First-principles data

compound, space group, case, functional, remark, result
HZO, "Pc, No. 7", "complex formed by Mg incorporated on the Hf sublattice and W incorporated on the Hf sublattice, polar orthorhombic phase, Hf and Zr in alternate (001) planes, charge 0, atom: Mg with 7 O at 2.04 to 2.44 Å, part of the defect", PBEsol ΔSCF on r2SCAN geometries, "such values missed their lab check, which had only other elements; the frozen core may make Mg's shifts 10 to 20% too large", core-level Mg 2p binding-energy shift (relative to Mg on Hf's site at charge -2) 0.36 eV
4H-silicon carbide, "P6_3mc, No. 186", "complex formed by F incorporated on the C sublattice and vanadium incorporated on the Si sublattice, 4H polytype, charge +1, spin 3/2, on the hexagonal site of C and the quasi-cubic site of Si, about C1 symmetry, nucleus: C with 3 Si at 1.85 to 1.86 Å and 1 V at 2.03 Å, 2.03 Å from the atom with the most spin", r2SCAN on HSE06 geometries, this charge is never the stable one; a state with opposed spins is lower; the ground state is unsure, net spin on the atom (in its Voronoi cell) -0.009 electrons
the reaction CH3CH2I* → CH3CHI* + H* on Rh(111) precovered with 1.9 acac per nm², -, "1.57 nm² cell, acac: acetylacetonate", RPBE//rev-vdW-DF2, any barrier to entering the layer is left out, energy of the transition state relative to the gas-phase reactant 1.29 eV
cubic Al3InP4, "P-43m, No. 215", "Cu incorporated on the In sublattice, an ordered alloy", HSE06, less sure for a partly filled d or f shell; a charge may not be stable; the host's gap may be too narrow; this method missed its lab check, transition level above valence band (+1/0) 0.06 eV; transition level below conduction band (+1/0) 2.34 eV
aqueous cleavage of the Si-O bond of Si(OH)2-O in the ring Si(OH)2O(SiH2O)2 (a cluster model of strained SiO2) by OH⁻ with N(CH3)4⁺, -, "3 further explicit waters, etchant at 1 mol/L, its parts already together, associative path", ωB97M-V/SMD//B3LYP-D4, this method missed its lab check, "Gibbs energy of the reactant complex relative to the separated reactants (25 °C) -24.8 kJ/mol; Gibbs energy of the first transition state relative to the separated reactants (Si-O forms and 2 H transfers, 25 °C) 31.2 kJ/mol; Gibbs energy of the intermediate relative to the separated reactants (adduct, 25 °C) -12.9 kJ/mol; Gibbs energy of the second transition state relative to the separated reactants (Si-O breaks, 25 °C) 8.7 kJ/mol; Gibbs energy of the product complex relative to the separated reactants (25 °C) -33.5 kJ/mol"
complex-formation step [Mn(H2PO4)(H2O)5]⁺ + H2PO4⁻ → [Mn(H2PO4)2(H2O)4] + H2O in aqueous medium, -, "ligand, in any protonation state: phosphate", r2SCAN-D4/SMD//B3LYP-D4 with 12 explicit outer waters, the same calculation in ωB97M-V/SMD missed its lab check; the method's mean absolute error on like measurements is 2.9 log units, log10 of the binding constant at 25 °C 0.5
isolated Cu(ads) at step B (triangular microfacet) of Os(0001), -, -, transition-state theory on RPBE with r2SCAN+rVV10's prefactor, the same calculation in r2SCAN+rVV10 missed its lab check on barriers, rate per path of descending the step by a hop (25 °C) 720000 s⁻¹; rate per path of descending the step by a hop (100 °C) 1.4e+07 s⁻¹; rate per path of descending the step by a hop (250 °C) 4.2e+08 s⁻¹; rate per path of descending the step by a hop (400 °C) 2.8e+09 s⁻¹
amorphous In-Zn oxide (In:Zn = 1:5), -, "Zn atom (neighbours O at 1.96, 2.00 and 2.04 Å; H at 1.59 Å; nearest metal Zn at 2.72 Å; 1.59 Å from the defect) at an O vacancy with one H 3.5 Å away (charge -1; as H on metal; the missing O was bonded to 1 In and 3 Zn; the metals nearest to the vacant site are In at 1.6 Å, Zn at 1.9 Å, Zn at 2.6 Å, Zn at 2.6 Å and Zn at 3.0 Å)", HSE06 on r2SCAN geometries, "such values missed their lab check; a learned potential made the glass; metals trap two of the electrons, and in HSE06 such forms are almost never as stable as charge +1; includes a lasting rearrangement of the glass", quadrupole coupling C_Q of ⁶⁷Zn 24.5 MHz; field-gradient asymmetry η 0.79
reaction of SiBr(NH2)3 with NH3 to form Si(NH2)4 and HBr in the gas phase, -, -, ωB97M-V//ωB97X-D3(BJ), this method missed its lab check on activation energies, "transition-state enthalpy at 298 K (relative to the separated reactants, singlet path, step 1 of 2) 48.4 kJ/mol"
excess nitrogen atom in a-W36Si14N50, -, "in one cell, at the highest saddle of the easiest endless path, with nearby atoms W 1.78, W 1.95, W 2.42 Å away, without zero-point energy", r2SCAN, "not checked against measurements; an unconverged hop may be higher; exchange with the host's own atoms wasn't searched, and may be easier; for H in metallic glasses such barriers are mostly above the measured ones; a learned potential made the glass", "activation energy of permeation (per atom, from N2 gas) 2.30 eV; activation energy of diffusion 4.28 eV"
gas-phase dissociation MnCp(C2H4)(CO)2⁺ → MnCp(C2H4)(CO) + CO⁺, -, -, ωB97M-V//ωB97X-D3(BJ), not checked against measurements; the double hybrid and the other functionals disagree; a ground state's spin is unsure, dissociation energy at 0 K 8.81 eV
amorphous oxide with a metal composition of In:Ga:Zn = 2:1:3, -, "O atom (neighbours Ga at 1.78 Å (which has 4 O), Zn at 1.88 Å (4 O), Zn at 1.97 Å (4 O)), defect-free, quenched sample 7, 1 eV broadening, energy scale calibrated to ZnO's measured peak", r2SCAN with half a core hole, such values missed their lab check; a learned potential made the glass, onset of the O K-edge absorption (where the cross-section reaches 0.25 Mb) 532.13 eV; centroid of the O K-edge absorption (over 528 to 548 eV) 539.15 eV; peak energy of the O K-edge absorption (1st of 2 peaks) 534.9 eV; peak energy of the O K-edge absorption (2nd of 2 peaks) 538.5 eV
α-cristobalite SiO2(101) surface with 4.9 single silanol groups per nm², -, "band of the rock of CH3 bonded to Si (mixed with the antisymmetric Si-C stretch of CH3 bonded to Si; the 3rd highest in wavenumber of 3 such; 2 modes per cell) at the reacting site before the step O-SiMe3* + AlMe2(OiPr) → O-AlMe(OiPr)* + SiMe4 (earlier: SiMe3(NMe2) binds at O-H and loses NMe2 as HNMe2), 1.6 nm² cell", r2SCAN+rVV10, not checked against measurements, "infrared intensity (per cell, field normal to the surface) 0.5 km/mol"
gas-phase oxidative addition CuCp + SiH4 → CuH(SiH3)Cp, -, -, r2SCAN-D4//ωB97X-D3(BJ), "the same calculation in ωB97M-V missed its lab check on activation energies; part of the path wasn't followed, so the barrier may be higher", "transition-state enthalpy at 298 K (relative to the separated reactants, triplet path) 112.5 kJ/mol"
silicon-I, -, "Si interstitial, net spin 0 μB at charge +2 and 1 μB at charge +1", DD-r2SCAN, "one charge is never the lowest (negative U); such barriers missed their lab check, and real ones can be far lower", classical capture barrier from the configuration-coordinate curves (hole capture at charge +1) 0.03 eV
V_O with added S near the a-HfO2/a-InGaZnO4 interface, -, 0.8 Å into the amorphous InGaZnO4 from interface 1, r2SCAN, one site in one model; a metastable level in HSE06; the glass itself may hold the carrier; the passivant doesn't stay bonded at the defect; includes a wider rearrangement of the stack; an unsure charge correction; the same calculation in HSE06 missed its lab check, transition level above valence band of amorphous InGaZnO4 (+6/+5) 0.65 eV; transition level above valence band of amorphous InGaZnO4 (+5/+4) 0.79 eV